La2Pd3ZnGe4 (space group C222), Cu substituting for Ge (site 2 of 3), 1 in 12 by SOGGA11 (remark: doubtful: it includes the strain energy of another functional's geometry) => substitution energy 0.86 eV
BaYZn2Ge2 (space group P63/mmc), Ag(Zn), 1 in 12 by DFT-r2SCAN => substitution energy 0.19 eV
AgZn2AlTe4 (space group I-42m), Ga substituting for Al, 1 in 4 by N12 => substitution energy 0.01 eV
Ti6FeIn2 (space group P-62m), Zr(Ti) (13-fold site), 1 in 18 by r²SCAN+SOC (remark: doubtful: it includes the strain energy of another functional's geometry) => substitution energy -0.01 eV
Sr2Ca2SbBiO (space group I4mm), As(Bi), 1 in 5 by DFT-HSE06 => substitution energy -0.54 eV
Pt2Al3 (space group P-3m1), W substituting for Al (11-fold site), 1 in 27 by MACE-MPA-0 (machine-learned potential) => substitution energy 3.05 eV
stibnite antimony sulfide (space group Pnma), Ge(Sb) (3-fold site), 1 in 16 by r²SCAN+D3(BJ) => substitution energy 0.81 eV
Y2VPO8 (space group I-4m2), Sb(P), 1 in 4 by TM (remark: doubtful: it includes the strain energy of another functional's geometry) => substitution energy 4.65 eV
Nb3S4 (space group P63/m), Mo(Nb), 1 in 12 by DFT (LDA) (remark: doubtful: it includes the strain energy of another functional's geometry) => substitution energy 0.99 eV
Ti10Ge3Si3 (space group Amm2), As(Si) (site 2 of 2), 1 in 6 by PET-OMAD-S (machine-learned potential) => substitution energy -0.46 eV
Sn3Ge3Se4Te2 (space group Cm), Bi(Te) (next to 4 Ge and 2 Sn), 1 in 6 by BLYP (remark: doubtful: it includes the strain energy of another functional's geometry) => substitution energy 1.30 eV
pyrite-type platinum pernitride, Hf(Pt), 1 in 8 by PET-OMAD-S (machine-learned potential) => substitution energy -2.61 eV
infinite-layer CaCuO2, Mo(Cu), 1 in 8 by MS-PBEl (remark: doubtful: it includes the strain energy of another functional's geometry) => substitution energy -0.94 eV
ferroelectric LN, Ag(Li), 1 in 8 by SevenNet-0 (machine-learned potential) => substitution energy 3.83 eV
BaSi2 (barium disilicide) (space group P4332), Te(Si), 1 in 16 by DFT-r2SCAN => substitution energy -0.03 eV
zincblende cadmium sulphide, Gd(Cd), 1 in 16 by PET-OMat-S (machine-learned potential) => substitution energy -2.53 eV